Formula  Space group  Method  Volume per atom [Å^3/atom]
Ga3AlHg2Se4  Cm  r2SCAN  28
SnInPt2Ba  P2_1/m  PBEsol  24